First-principles data

Compound; Space group; System; Method; Mean atomic volume [A^3/atom]
Br1 Ca1 O6 Rh1; P312; biaxially strained by -1.2% in the (0001) plane; HSE06; 12.0
ordered NiGe0.5Si0.5; P4/nmm; -; PET-OMat-S (machine-learned potential); 12.4